First-principles data

Pt(CH₂CHCH₂)₂* + O* → Pt(CH₂CHCH₂)* + CH₂CH(CH₂)O* on Pt(111) was studied in r2SCAN+rVV10//rev-vdW-DF2 (remark: this method puts whole depositions too far uphill), where its ΔE_r (each adsorbed species calculated separately) equals 0.12 eV.

Within ωB97M-V//r2SCAN+rVV10, the reaction In(CH3)3(g) + NH2* → NH(In(CH3)2)* + CH4(g) (exchange with a surface group; the two bonds swap partners) at a surface Al atom on AlN(0001) with co-adsorbed H on surrounding sites (θ_H = 0.75 ML, neighbouring Al site occupied by H, cell area 1.00 nm²) (remark: not checked against measurements; other bonds change too; the surface rearranged as it relaxed) is found to have an E_rxn (separated products vs. separated reactants) of -2.14 eV, a reaction energy ΔE, separated reactants → adsorbed products (before desorption) of -2.34 eV and an E_des of the gaseous product of 0.20 eV.

the elementary step AlCl₃F* → AlCl₃* + F* at the Al/Ru-terminated (110) surface of RuAl was studied in r2SCAN+rVV10//rev-vdW-DF2 (remark: this method puts whole depositions too far uphill; the slab's lower magnetic state isn't used), where its ΔE_r (each adsorbed species calculated separately) equals 0.25 eV.

The etch step XeF2(g) → 2 F (each on 1 Ru) + Xe (near the surface, with no covalent bond to it) (XeF2 breaking its Xe-F bond) on unpassivated RuO₂(110) surface (periodic surface cell, 1.18 nm² in area) was studied in r2SCAN+rVV10 (remark: not checked against measurements; r2SCAN+rVV10's magnetism here may be an artefact), where its reaction energy referenced to the separated reactants equals -5.45 eV.